Relaxed structures from a DFT study of cyclo[C(CH2CH3)(SiI3)CHCHCHCH] adsorbed on Co/Si-terminated CoSi2(110)

They can include metastable forms and reference structures, such as a clean host or a free molecule. Learned potentials proposed many of the starting structures, and made any amorphous part.

A slab (C7Co40H9I3Si81), relaxed in rev-vdW-DF2 with the first 72 atoms held:
140
Lattice="13.1029 0 0 -4.3676 12.3535 0 0 0 30" pbc="T T F"
Co 0 0 6
Co 6.551 0 6
Si 2.184 0.772 6
Si 8.735 0.772 6
Si 0 2.316 6
Si 6.551 2.316 6
Co 2.184 3.088 6
Co 8.735 3.088 6
Si 4.368 3.861 6
Si 10.919 3.861 6
Si 2.184 5.405 6
Si 8.735 5.405 6
Co -2.184 6.177 6
Co 4.368 6.177 6
Si 0 6.949 6
Si 6.551 6.949 6
Si -2.184 8.493 6
Si 4.368 8.493 6
Co 0 9.265 6
Co 6.552 9.265 6
Si 2.184 10.037 6
Si 8.735 10.037 6
Si 0 11.581 6
Si 6.551 11.581 6
Co 3.276 0 7.891
Co 9.827 0 7.891
Si 5.46 0.772 7.891
Si 12.011 0.772 7.891
Si 3.276 2.316 7.891
Si 9.827 2.316 7.891
Co -1.092 3.088 7.891
Co 5.459 3.088 7.891
Si 1.092 3.861 7.891
Si 7.643 3.861 7.891
Si -1.092 5.405 7.891
Si 5.46 5.405 7.891
Co 1.092 6.177 7.891
Co 7.643 6.177 7.891
Si 3.276 6.949 7.891
Si 9.827 6.949 7.891
Si 1.092 8.493 7.891
Si 7.643 8.493 7.891
Co -3.276 9.265 7.891
Co 3.276 9.265 7.891
Si -1.092 10.037 7.891
Si 5.46 10.037 7.891
Si -3.276 11.581 7.891
Si 3.276 11.581 7.891
Co 0 0 9.783
Co 6.551 0 9.783
Si 2.184 0.772 9.783
Si 8.735 0.772 9.783
Si 0 2.316 9.783
Si 6.551 2.316 9.783
Co 2.184 3.088 9.783
Co 8.735 3.088 9.783
Si 4.368 3.861 9.783
Si 10.919 3.861 9.783
Si 2.184 5.405 9.783
Si 8.735 5.405 9.783
Co -2.184 6.177 9.783
Co 4.368 6.177 9.783
Si 0 6.949 9.783
Si 6.551 6.949 9.783
Si -2.184 8.493 9.783
Si 4.368 8.493 9.783
Co 0 9.265 9.783
Co 6.552 9.265 9.783
Si 2.184 10.037 9.783
Si 8.735 10.037 9.783
Si 0 11.581 9.783
Si 6.551 11.581 9.783
Co 3.289 0.003 11.63
Co 9.821 0.007 11.622
Co 5.461 3.084 11.612
Co 11.994 3.085 11.639
Co 7.645 6.163 11.628
Co 3.276 9.281 11.637
Co 9.822 9.27 11.649
Si 5.489 0.752 11.738
Si 12.02 0.761 11.703
Si 3.268 2.327 11.708
Si 9.791 2.336 11.743
Si 1.092 3.837 11.699
Si 7.667 3.838 11.739
Si -1.104 5.405 11.691
Si 5.448 5.404 11.706
Co 1.1 6.172 11.668
Si 9.836 6.941 11.689
Si 3.299 6.955 11.7
Si 1.086 8.504 11.69
Si 7.626 8.488 11.698
Si -1.081 10.034 11.691
Si 5.474 10.035 11.7
Si -3.277 11.6 11.699
Si 3.251 11.609 11.742
Si 8.813 0.729 13.543
Si 6.458 2.365 13.527
Si 2.222 5.378 13.508
Si 8.713 5.444 13.537
Si -0.027 6.97 13.512
Si -2.176 8.488 13.523
Si 2.206 10.011 13.54
Si 8.731 10.04 13.527
Si -0.037 11.6 13.546
Co 0.002 0.005 13.575
Si 2.215 0.739 13.562
Si -0.026 2.335 13.559
Co 2.18 3.074 13.575
Si 4.407 3.828 13.596
Si 10.944 3.841 13.555
Co 4.382 6.179 13.574
Co 10.911 6.163 13.563
Si 6.595 6.928 13.564
Si 4.345 8.504 13.557
Co 0.01 9.282 13.565
Co 6.548 9.261 13.571
Si 6.528 11.596 13.553
Co 6.579 0.034 13.698
Co 8.697 3.058 13.697
I 8.436 3.474 16.343
I 2.01 12.281 16.391
H 10.506 0.979 16.467
H 5.294 11.778 16.468
H 7.762 11.45 16.573
C 10.277 0.097 17.089
C 7.211 11.745 17.479
Si 7.86 1.455 17.774
H 12.228 0.053 18.07
H 7.011 10.839 18.068
C 9.473 0.532 18.324
H 10.601 2.423 18.921
H 4.069 10.93 18.879
C 4.572 11.83 19.23
C 10.089 1.522 19.252
I 6.44 2.297 19.592
C 9.892 1.104 20.534
C 4.813 12.195 20.521
H 10.202 1.635 21.433
H 4.513 11.64 21.409

A slab (C7Co40H9I3Si81), relaxed in rev-vdW-DF2 with the first 72 atoms held:
140
Lattice="13.1029 0 0 -4.3676 12.3535 0 0 0 30" pbc="T T F"
Co 0 0 6
Co 6.551 0 6
Si 2.184 0.772 6
Si 8.735 0.772 6
Si 0 2.316 6
Si 6.551 2.316 6
Co 2.184 3.088 6
Co 8.735 3.088 6
Si 4.368 3.861 6
Si 10.919 3.861 6
Si 2.184 5.405 6
Si 8.735 5.405 6
Co -2.184 6.177 6
Co 4.368 6.177 6
Si 0 6.949 6
Si 6.551 6.949 6
Si -2.184 8.493 6
Si 4.368 8.493 6
Co 0 9.265 6
Co 6.552 9.265 6
Si 2.184 10.037 6
Si 8.735 10.037 6
Si 0 11.581 6
Si 6.551 11.581 6
Co 3.276 0 7.891
Co 9.827 0 7.891
Si 5.46 0.772 7.891
Si 12.011 0.772 7.891
Si 3.276 2.316 7.891
Si 9.827 2.316 7.891
Co -1.092 3.088 7.891
Co 5.459 3.088 7.891
Si 1.092 3.861 7.891
Si 7.643 3.861 7.891
Si -1.092 5.405 7.891
Si 5.46 5.405 7.891
Co 1.092 6.177 7.891
Co 7.643 6.177 7.891
Si 3.276 6.949 7.891
Si 9.827 6.949 7.891
Si 1.092 8.493 7.891
Si 7.643 8.493 7.891
Co -3.276 9.265 7.891
Co 3.276 9.265 7.891
Si -1.092 10.037 7.891
Si 5.46 10.037 7.891
Si -3.276 11.581 7.891
Si 3.276 11.581 7.891
Co 0 0 9.783
Co 6.551 0 9.783
Si 2.184 0.772 9.783
Si 8.735 0.772 9.783
Si 0 2.316 9.783
Si 6.551 2.316 9.783
Co 2.184 3.088 9.783
Co 8.735 3.088 9.783
Si 4.368 3.861 9.783
Si 10.919 3.861 9.783
Si 2.184 5.405 9.783
Si 8.735 5.405 9.783
Co -2.184 6.177 9.783
Co 4.368 6.177 9.783
Si 0 6.949 9.783
Si 6.551 6.949 9.783
Si -2.184 8.493 9.783
Si 4.368 8.493 9.783
Co 0 9.265 9.783
Co 6.552 9.265 9.783
Si 2.184 10.037 9.783
Si 8.735 10.037 9.783
Si 0 11.581 9.783
Si 6.551 11.581 9.783
Co 5.464 3.086 11.649
Co 12.013 3.07 11.64
Co 7.642 6.189 11.627
Co 3.292 9.269 11.64
Co 9.824 9.267 11.609
Co 5.47 12.347 11.627
Co -1.106 12.35 11.627
Si 12.04 0.744 11.745
Si 5.458 0.755 11.696
Si 3.265 2.321 11.689
Si 9.814 2.321 11.701
Si 1.097 3.849 11.691
Si 7.661 3.865 11.698
Si -1.114 5.397 11.699
Si 5.451 5.414 11.691
Co 1.084 6.182 11.669
Si 3.288 6.947 11.691
Si 9.839 6.947 11.707
Si 1.091 8.515 11.698
Si 7.617 8.513 11.737
Si -1.087 10.026 11.707
Si 5.495 10.018 11.744
Si -3.306 11.599 11.739
Si 3.269 11.592 11.699
Si 2.228 0.76 13.539
Si 8.751 0.763 13.545
Si 6.555 2.315 13.528
Si 4.361 3.865 13.523
Si 2.212 5.385 13.513
Si 6.578 6.91 13.541
Si -0.04 6.976 13.508
Si 2.198 10.021 13.549
Si 8.82 9.975 13.522
Si -0.023 2.333 13.551
Co 2.174 3.074 13.564
Co 8.739 3.094 13.574
Si 10.943 3.847 13.557
Si 8.689 5.427 13.564
Co 4.377 6.192 13.565
Co 10.905 6.171 13.574
Si -2.23 8.524 13.599
Si 4.342 8.51 13.551
Co -0.002 9.278 13.573
Si -0.036 11.616 13.565
Si 6.481 11.627 13.55
Co 2.179 12.351 13.567
Co 6.585 9.295 13.698
Co 8.715 12.31 13.703
H 3.476 11.475 16.223
H 9.99 0.693 16.351
I 6.765 8.917 16.358
I -3.958 12.25 16.355
C 4.187 11.527 17.049
C 5.297 12.32 17.096
Si 7.463 10.916 17.719
C 4.115 10.738 18.259
C 6.03 12.046 18.363
H 11.66 1.445 18.52
H 3.34 10.004 18.476
H 9.277 2.225 18.767
C 5.179 11.04 19.059
C 10.954 0.884 19.154
C 9.833 1.817 19.622
I 8.803 10.047 19.615
H 11.526 0.513 20.02
H 5.415 10.62 20.035
H 10.252 2.659 20.191
H 9.119 1.286 20.269

A slab (C7Co40H9I3Si81), relaxed in rev-vdW-DF2 with the first 72 atoms held:
140
Lattice="13.1029 0 0 -4.3676 12.3535 0 0 0 30" pbc="T T F"
Co 0 0 6
Co 6.551 0 6
Si 2.184 0.772 6
Si 8.735 0.772 6
Si 0 2.316 6
Si 6.551 2.316 6
Co 2.184 3.088 6
Co 8.735 3.088 6
Si 4.368 3.861 6
Si 10.919 3.861 6
Si 2.184 5.405 6
Si 8.735 5.405 6
Co -2.184 6.177 6
Co 4.368 6.177 6
Si 0 6.949 6
Si 6.551 6.949 6
Si -2.184 8.493 6
Si 4.368 8.493 6
Co 0 9.265 6
Co 6.552 9.265 6
Si 2.184 10.037 6
Si 8.735 10.037 6
Si 0 11.581 6
Si 6.551 11.581 6
Co 3.276 0 7.891
Co 9.827 0 7.891
Si 5.46 0.772 7.891
Si 12.011 0.772 7.891
Si 3.276 2.316 7.891
Si 9.827 2.316 7.891
Co -1.092 3.088 7.891
Co 5.459 3.088 7.891
Si 1.092 3.861 7.891
Si 7.643 3.861 7.891
Si -1.092 5.405 7.891
Si 5.46 5.405 7.891
Co 1.092 6.177 7.891
Co 7.643 6.177 7.891
Si 3.276 6.949 7.891
Si 9.827 6.949 7.891
Si 1.092 8.493 7.891
Si 7.643 8.493 7.891
Co -3.276 9.265 7.891
Co 3.276 9.265 7.891
Si -1.092 10.037 7.891
Si 5.46 10.037 7.891
Si -3.276 11.581 7.891
Si 3.276 11.581 7.891
Co 0 0 9.783
Co 6.551 0 9.783
Si 2.184 0.772 9.783
Si 8.735 0.772 9.783
Si 0 2.316 9.783
Si 6.551 2.316 9.783
Co 2.184 3.088 9.783
Co 8.735 3.088 9.783
Si 4.368 3.861 9.783
Si 10.919 3.861 9.783
Si 2.184 5.405 9.783
Si 8.735 5.405 9.783
Co -2.184 6.177 9.783
Co 4.368 6.177 9.783
Si 0 6.949 9.783
Si 6.551 6.949 9.783
Si -2.184 8.493 9.783
Si 4.368 8.493 9.783
Co 0 9.265 9.783
Co 6.552 9.265 9.783
Si 2.184 10.037 9.783
Si 8.735 10.037 9.783
Si 0 11.581 9.783
Si 6.551 11.581 9.783
Co 5.455 3.107 11.637
Co 1.105 6.18 11.626
Co 7.633 6.18 11.618
Co 3.28 9.264 11.613
Co 9.812 9.259 11.633
Co 5.462 12.339 11.633
Si 5.481 0.781 11.699
Si 12.018 0.762 11.691
Si 3.272 2.327 11.691
Si 9.81 2.311 11.698
Co 12.005 3.093 11.653
Si 1.102 3.856 11.688
Si 7.655 3.857 11.702
Si -1.092 5.425 11.699
Si 5.427 5.432 11.748
Si 3.305 6.931 11.741
Si 9.834 6.938 11.702
Si 1.087 8.503 11.708
Si 7.609 8.507 11.744
Si -1.091 10.013 11.701
Si 5.49 10.015 11.739
Si -3.287 11.583 11.689
Si 3.263 11.584 11.708
Co -1.084 12.347 11.665
Si 2.158 0.79 13.512
Si 0.011 2.308 13.521
Si 10.911 3.869 13.526
Si 2.131 5.411 13.54
Si 6.621 6.886 13.548
Si 4.293 8.561 13.522
Si 8.773 10.024 13.542
Si 0.036 11.555 13.508
Co 6.563 0.005 13.575
Si 8.774 0.756 13.562
Si 6.524 2.331 13.553
Co 2.195 3.1 13.562
Co 8.732 3.086 13.571
Si 4.396 3.841 13.561
Si 8.717 5.434 13.553
Co -2.177 6.186 13.573
Si 0.039 6.912 13.569
Si -2.209 8.518 13.562
Co 0.001 9.25 13.576
Si 2.227 10.009 13.597
Si 6.525 11.607 13.55
Co 8.724 12.339 13.564
Co 4.377 6.221 13.707
Co 6.528 9.226 13.701
H 6.968 4.884 15.709
I 3.816 6.384 16.328
H 8.655 7.051 16.425
I 6.517 9.393 16.355
C 6.92 4.822 16.794
H 9.718 4.807 16.858
H 6.167 2.805 17.133
H 10.773 6.149 17.354
C 8.659 6.622 17.442
C 6.514 3.758 17.532
C 9.823 5.637 17.571
Si 5.848 7.244 17.562
C 7.297 5.949 17.708
H 8.797 7.465 18.141
H 9.883 5.213 18.584
C 6.61 4.094 18.944
C 7.079 5.362 19.073
I 5.027 8.181 19.705
H 6.354 3.424 19.764
H 7.284 5.897 19.998

A slab (C7Co40H9I3Si81), relaxed in rev-vdW-DF2 with the first 72 atoms held:
140
Lattice="13.1029 0 0 -4.3676 12.3535 0 0 0 30" pbc="T T F"
Co 0 0 6
Co 6.551 0 6
Si 2.184 0.772 6
Si 8.735 0.772 6
Si 0 2.316 6
Si 6.551 2.316 6
Co 2.184 3.088 6
Co 8.735 3.088 6
Si 4.368 3.861 6
Si 10.919 3.861 6
Si 2.184 5.405 6
Si 8.735 5.405 6
Co -2.184 6.177 6
Co 4.368 6.177 6
Si 0 6.949 6
Si 6.551 6.949 6
Si -2.184 8.493 6
Si 4.368 8.493 6
Co 0 9.265 6
Co 6.552 9.265 6
Si 2.184 10.037 6
Si 8.735 10.037 6
Si 0 11.581 6
Si 6.551 11.581 6
Co 3.276 0 7.891
Co 9.827 0 7.891
Si 5.46 0.772 7.891
Si 12.011 0.772 7.891
Si 3.276 2.316 7.891
Si 9.827 2.316 7.891
Co -1.092 3.088 7.891
Co 5.459 3.088 7.891
Si 1.092 3.861 7.891
Si 7.643 3.861 7.891
Si -1.092 5.405 7.891
Si 5.46 5.405 7.891
Co 1.092 6.177 7.891
Co 7.643 6.177 7.891
Si 3.276 6.949 7.891
Si 9.827 6.949 7.891
Si 1.092 8.493 7.891
Si 7.643 8.493 7.891
Co -3.276 9.265 7.891
Co 3.276 9.265 7.891
Si -1.092 10.037 7.891
Si 5.46 10.037 7.891
Si -3.276 11.581 7.891
Si 3.276 11.581 7.891
Co 0 0 9.783
Co 6.551 0 9.783
Si 2.184 0.772 9.783
Si 8.735 0.772 9.783
Si 0 2.316 9.783
Si 6.551 2.316 9.783
Co 2.184 3.088 9.783
Co 8.735 3.088 9.783
Si 4.368 3.861 9.783
Si 10.919 3.861 9.783
Si 2.184 5.405 9.783
Si 8.735 5.405 9.783
Co -2.184 6.177 9.783
Co 4.368 6.177 9.783
Si 0 6.949 9.783
Si 6.551 6.949 9.783
Si -2.184 8.493 9.783
Si 4.368 8.493 9.783
Co 0 9.265 9.783
Co 6.552 9.265 9.783
Si 2.184 10.037 9.783
Si 8.735 10.037 9.783
Si 0 11.581 9.783
Si 6.551 11.581 9.783
Co 3.27 0.011 11.649
Co 9.829 -0.001 11.623
Co -1.08 3.091 11.614
Co 1.091 6.176 11.596
Co 7.631 6.18 11.649
Co 3.276 9.254 11.613
Si 5.462 0.747 11.69
Si 12.022 0.765 11.693
Si 3.231 2.325 11.731
Si 9.836 2.321 11.688
Co 5.448 3.098 11.737
Si 1.109 3.842 11.731
Si 7.669 3.867 11.69
Si -1.097 5.413 11.709
Si 5.436 5.446 11.731
Si 3.296 6.94 11.73
Si 9.833 6.928 11.701
Si 1.082 8.494 11.708
Si 7.631 8.501 11.694
Co -3.269 9.259 11.671
Si -1.071 10.038 11.7
Si 5.47 10.029 11.693
Si -3.288 11.589 11.693
Si 3.274 11.573 11.688
Si 6.679 2.227 13.438
Si 2.19 0.752 13.545
Si -0.086 2.321 13.549
Si 4.285 3.923 13.468
Si 8.733 5.409 13.55
Si 2.078 5.476 13.52
Si 6.572 6.948 13.549
Si -2.147 8.465 13.511
Si 4.333 8.576 13.546
Si 8.709 10.055 13.517
Si 0 11.579 13.548
Si 6.527 11.598 13.539
Co 0.001 0.004 13.572
Si 8.792 0.733 13.574
Co 8.777 3.089 13.558
Si 10.992 3.824 13.575
Co -2.177 6.165 13.577
Si 0.056 6.908 13.602
Co 0.012 9.259 13.576
Co 6.546 9.263 13.572
Si 2.24 9.984 13.574
Co 2.198 12.317 13.557
Co 2.166 3.118 13.691
Co 4.332 6.19 13.687
I 1.719 3.213 16.32
I 4.036 6.554 16.317
I 5.74 2.942 16.645
Si 3.76 4.26 17.367
C 3.654 4.465 19.294
H 2.099 6.137 19.259
H 4.933 6.211 19.356
H 5.801 4.68 19.511
C 2.311 5.089 19.464
H 4.232 2.3 19.726
C 3.443 3.049 19.712
C 4.888 5.214 19.822
C 1.429 4.133 19.874
C 2.128 2.874 20.027
H 0.362 4.278 20.039
H 1.661 1.935 20.323
C 4.855 5.353 21.346
H 3.957 5.894 21.674
H 5.736 5.907 21.696
H 4.853 4.368 21.834
